First-principles data

## Hf₂ZrWN₄ (Pmm2)
GGA-PBEsol results
bulk modulus: 300 GPa

## Na₃UO₄ (I4/mmm)
r²SCAN results
net magnetic moment: 0.12 μB per atom

## InNi₂Sn (P4/mmm)
HSE results
elastic Debye temperature: 269.4 K

## LiRuPdIn (F-43m)
r²SCAN results
density of states within about 0.2 eV of the Fermi level: 0.742 states/eV per atom
mean Fermi velocity: 4.496 10⁵ m/s

## TiVNi₆ (Cmmm)
SevenNet-0 (machine-learned potential) results
shear modulus (Hill average): 66.06 GPa
Young's modulus (Hill average): 179.3 GPa
Poisson's ratio (Hill average): 0.357
longitudinal speed of sound in a polycrystal: 6.032 km/s
transverse speed of sound in a polycrystal: 2.844 km/s
elastic Debye temperature: 422.6 K

## La2H2ClI3 (P3m1), on the lattice of Y2H2ClI3
rVV10 results
lowest optical phonon at the zone centre (negative if imaginary): 25.07 cm⁻¹

## ZrIr₂Cu (P4/mmm)
HSE12s results
density of states within about 0.2 eV of the Fermi level: 0.606 states/eV per atom
mean Fermi velocity: 4.192 10⁵ m/s
shear modulus (Hill average): 106.7 GPa
Young's modulus (Hill average): 277.8 GPa
elastic constant C11: 340.0 GPa
elastic constant C12: 165.3 GPa

## BaMgAlSn₂ (I4̄m2)
HSE results
lowest optical phonon at the zone centre (negative if imaginary): 41.73 cm⁻¹

## BaCaHf₂O₆ (Imm2), in the SrCaHf₂O₆ lattice
GGA-PBEsol results
lowest optical phonon at the zone centre (negative if imaginary): -69.68 cm⁻¹
mean electronic relative permittivity: 4.649
long-wavelength refractive index (mean over directions): 2.156

## ZnSnAsSb (Cc)
HSE results
formation energy: -0.18 eV per atom

## α-lithium aluminum oxide (R3̄m)
r²SCAN results
lattice constant a: 2.795 Å
lattice constant c: 14.13 Å
density: 3.436 g/cm³
mean distance to the nearest neighbour: 1.954 Å
mean distance from Li to its 6 nearest neighbours: 2.097 Å
measured: a = 2.8, c = 14.216 Å (α), density 3.401 g/cm³ (α)

## CdSb2S4 (C2/m)
HSE06+D3(BJ) results
volume: 23.2 Å³ per atom

## Co₂RuSi₂ (I4/mmm), (001) biaxial strain, ε = +1%
PET-OMat-S (machine-learned potential) results
remark: without LO-TO splitting
highest zone-center phonon frequency: 520 cm⁻¹

## In₂Ga₅AlP₈ (P3m1)
GFN1-xTB (tight binding) results
elastic constant C44: 27.71 GPa
Poisson's ratio (Hill average): 0.290
Vickers hardness (empirical estimate): 5.220 GPa
longitudinal speed of sound in a polycrystal: 5.519 km/s
transverse speed of sound in a polycrystal: 3.002 km/s
elastic Debye temperature: 350.2 K

## MgZnAl (Cmcm)
GGA-PBEsol results
resistivity at 300 K: 8.5 μΩ cm

## NiCd₃O₄ (Pmmm)
HSE results
net magnetic moment: 0.00 μB per atom

## Ru₅Ni (P6̄m2), under 5 GPa
PET-OMat-S (machine-learned potential) results
remark: without LO-TO splitting
highest zone-center phonon frequency: 275 cm⁻¹

## LaY₄Cu (P4/mmm), in the LaY₄Ag lattice
GGA-PBEsol results
density of states within about 0.2 eV of the Fermi level: 1.553 states/eV per atom
Drude plasma energy (mean over directions): 3.260 eV
Drude plasma energy (in the basal plane): 3.675 eV
Drude plasma energy (along c): 2.205 eV
resistivity times mean free path, ρλ (mean over directions): 13.52 10⁻¹⁶ Ω m²
resistivity times mean free path, ρλ (in the basal plane): 11.42 10⁻¹⁶ Ω m²

## Zr₄AgZn (P4/mmm)
GGA-PBEsol results
volume: 20.1 Å³ per atom

## half-Heusler HfNiPb
PBEsol+DMFT results
largest lasting moment of a d shell in the paramagnet: 0.034 μB
largest instantaneous moment of a d shell: 0.997 μB

## Ca₂AuN (R3m), in the Sr₂AuN lattice
GW (G0W0@r2SCAN) results
computed band gap: 0.87 eV

## BeZnSi₂Sb₄ (I4̄)
r²SCAN results
formation energy: 0.01 eV per atom

## MnAl4 (Im-3m)
r²SCAN results
net magnetic moment: 0.00 μB per atom

## Hf₂CrAuC (P4/mmm), under 4 GPa
BLYP results
computed band gap: 0.00 eV

## Cs₂ZnCl₃F₂ (Amm2)
HSE03 results
density of states within about 0.4 eV of the Fermi level: 0.624 states/eV per atom
highest zone-centre vibration of the computed cell: 396.6 cm⁻¹

## strontium hafnate (R3̄c)
GGA-PBEsol results
volume: 13.5 Å³ per atom

## Ag₄Al₃ (Immm), (001) biaxial strain, ε = -2%
r²SCAN results
longest distance from Ag to its first shell of neighbours: 2.982 Å
strain normal to the (001) plane: 1.928 %

## BiGaO₃ (Cm)
GGA-PBEsol results
mean electron effective mass: 0.37 electron masses

## VTiSiGe3 (C2)
PET-OMAD-S (machine-learned potential) results
remark: without LO-TO splitting
highest zone-center phonon frequency: 348 cm⁻¹

## aluminum niobate (I4̄m2), relaxed from I4̄m2
GGA-PBEsol results
hole mass (harmonic mean over directions): 2.576 m_e
shear modulus (Hill average): 66.33 GPa
Young's modulus (Hill average): 177.6 GPa
elastic constant C11: 359.9 GPa
elastic constant C12: 120.6 GPa

## Cr3Si-type Nb₃Sb, under 2 GPa
rSCAN results
computed band gap: 0.00 eV
measured: Nb3Sb (A15, Pm-3n) at ambient pressure: band gap 0 eV (a metal, no gap)

## SrCoO₆Cl (P312)
mTASK results
mean electron effective mass: 1.87 electron masses